First-principles data

HSE06+SOC predicts that holes in CaZnO<sub>2</sub> (P3<sub>1</sub>21, no. 152) (remark: The holes are so heavy that they may hop rather than move in bands, which the calculation assumes) has a Seebeck coefficient (1e+18 cm⁻³ doping, 600 K) of 862 μV K⁻¹, a Seebeck coefficient (1e+19 cm⁻³ doping, 600 K) of 664 μV K⁻¹, a Seebeck coefficient (1e+20 cm⁻³ doping, 600 K) of 466 μV K⁻¹ and a Seebeck coefficient (1e+21 cm⁻³ doping, 600 K) of 268 μV K⁻¹.
r2SCAN+SOC gives electrons in Tl2SnF6 (P-3m1) a Seebeck coefficient (1e+18 cm⁻³ doping, 600 K) of -583 μV K⁻¹, a Seebeck coefficient (1e+19 cm⁻³ doping, 600 K) of -386 μV K⁻¹, a Seebeck coefficient (1e+20 cm⁻³ doping, 600 K) of -198 μV K⁻¹ and a Seebeck coefficient (1e+21 cm⁻³ doping, 600 K) of -68 μV K⁻¹.
HSE06+SOC gives holes in CaPdTeO<sub>6</sub> (P-31c, no. 163) (remark: The holes are so heavy that they may hop rather than move in bands, which the calculation assumes) a Seebeck coefficient (1e+18 cm⁻³ doping, 600 K) of 825 μV K⁻¹, a Seebeck coefficient (1e+19 cm⁻³ doping, 600 K) of 626 μV K⁻¹, a Seebeck coefficient (1e+20 cm⁻³ doping, 600 K) of 428 μV K⁻¹ and a Seebeck coefficient (1e+21 cm⁻³ doping, 600 K) of 232 μV K⁻¹.
HSE06+SOC gives holes in Mg2TeSe (P3m1) a Seebeck coefficient (1e+18 cm⁻³ doping, 600 K) of 569 μV K⁻¹, a Seebeck coefficient (1e+19 cm⁻³ doping, 600 K) of 372 μV K⁻¹, a Seebeck coefficient (1e+20 cm⁻³ doping, 600 K) of 180 μV K⁻¹ and a Seebeck coefficient (1e+21 cm⁻³ doping, 600 K) of 53 μV K⁻¹.
r2SCAN+SOC predicts that electrons in cubic RbCdF3 (Pm-3m) has a Seebeck coefficient (1e+18 cm⁻³ doping, 600 K) of -480 μV K⁻¹, a Seebeck coefficient (1e+19 cm⁻³ doping, 600 K) of -285 μV K⁻¹ and a Seebeck coefficient (1e+20 cm⁻³ doping, 600 K) of -114 μV K⁻¹.
HSE06+SOC predicts that holes in weberite strontium pyroantimonate has a Seebeck coefficient (1e+18 cm⁻³ doping, 600 K) of 734 μV K⁻¹, a Seebeck coefficient (1e+19 cm⁻³ doping, 600 K) of 536 μV K⁻¹, a Seebeck coefficient (1e+20 cm⁻³ doping, 600 K) of 339 μV K⁻¹ and a Seebeck coefficient (1e+21 cm⁻³ doping, 600 K) of 149 μV K⁻¹.
r2SCAN+SOC predicts that electrons as charge carriers in SrGa<sub>2</sub>As<sub>2</sub> (P2/m, no. 10) (remark: The undoped crystal's own electrons and holes change the coefficient by 10 μV/K or more up to 10¹⁸ per cm³ at 900 K, and the second set's often at heavier doping and lower temperature too. Those values hang on the gap, and on giving electrons and holes the same relaxation time. r2SCAN usually makes a gap too narrow. HSE06 gives these bands a gap of 0.83 eV) has a Seebeck coefficient (1e+18 cm⁻³ doping, 600 K) of -402 μV K⁻¹, a Seebeck coefficient (1e+19 cm⁻³ doping, 600 K) of -233 μV K⁻¹, a Seebeck coefficient (1e+20 cm⁻³ doping, 600 K) of -155 μV K⁻¹ and a Seebeck coefficient (1e+21 cm⁻³ doping, 600 K) of -81 μV K⁻¹.
HSE06+SOC gives electrons as charge carriers in KLiYF<sub>5</sub> (KLYF) (P2<sub>1</sub>/c, no. 14) a Seebeck coefficient (1e+18 cm⁻³ doping, 600 K) of -525 μV K⁻¹, a Seebeck coefficient (1e+19 cm⁻³ doping, 600 K) of -328 μV K⁻¹ and a Seebeck coefficient (1e+20 cm⁻³ doping, 600 K) of -149 μV K⁻¹.
r2SCAN+SOC gives holes in CsBrF6 (R-3) (remark: The holes are so heavy that they may hop rather than move in bands, which the calculation assumes) a Seebeck coefficient (1e+18 cm⁻³ doping, 600 K) of 834 μV K⁻¹, a Seebeck coefficient (1e+19 cm⁻³ doping, 600 K) of 635 μV K⁻¹, a Seebeck coefficient (1e+20 cm⁻³ doping, 600 K) of 436 μV K⁻¹ and a Seebeck coefficient (1e+21 cm⁻³ doping, 600 K) of 235 μV K⁻¹.
HSE06+SOC gives electrons as charge carriers in Sb<sub>2</sub>S<sub>3</sub> (antimony trisulfide) (P2<sub>1</sub>/m, no. 11) a Seebeck coefficient (1e+18 cm⁻³ doping, 600 K) of -588 μV K⁻¹, a Seebeck coefficient (1e+19 cm⁻³ doping, 600 K) of -390 μV K⁻¹, a Seebeck coefficient (1e+20 cm⁻³ doping, 600 K) of -203 μV K⁻¹ and a Seebeck coefficient (1e+21 cm⁻³ doping, 600 K) of -68 μV K⁻¹.
HSE06+SOC gives electrons as charge carriers in ordered AlSb<sub>0.125</sub>As<sub>0.875</sub> (F-43m, no. 216) a Seebeck coefficient (1e+18 cm⁻³ doping, 600 K) of -423 μV K⁻¹, a Seebeck coefficient (1e+19 cm⁻³ doping, 600 K) of -234 μV K⁻¹ and a Seebeck coefficient (1e+20 cm⁻³ doping, 600 K) of -107 μV K⁻¹.
HSE06 gives holes in HoBi (holmium bismuthide) (Fm-3m, no. 225) a Seebeck coefficient (1e+18 cm⁻³ doping, 600 K) of -10 μV K⁻¹, a Seebeck coefficient (1e+19 cm⁻³ doping, 600 K) of -10 μV K⁻¹, a Seebeck coefficient (1e+20 cm⁻³ doping, 600 K) of -8 μV K⁻¹ and a Seebeck coefficient (1e+21 cm⁻³ doping, 600 K) of 9 μV K⁻¹.